Computed values

r2SCAN meta-GGA predicts that Ba2BiPO2Te3 (Cm) has an average distance from the P site to its first coordination shell of 1.561 Å.
HSE06 hybrid DFT gives Mg3P2 (C2/m) an average distance from the P site to its first coordination shell of 2.649 Å.
DFT (PBEsol) gives In2AlP3 (Cm) an average distance from the P site to its first coordination shell of 2.482 Å.
r2SCAN meta-GGA gives Bi2PS2 (C2/m) an average distance from the P site to its first coordination shell of 2.178 Å.
r2SCAN+D3(BJ) predicts that C6H14Cl4CoP2 (P21/c) has an average distance from the P site to its first coordination shell of 1.394 Å.
r2SCAN meta-GGA predicts that Y2InGaAl3P7 (Cm) has an average distance from the P site to its first coordination shell of 2.448 Å.
r2SCAN meta-GGA predicts that HfTi2PdNi3P4 (Pm) has an average distance from the P site to its first coordination shell of 2.440 Å.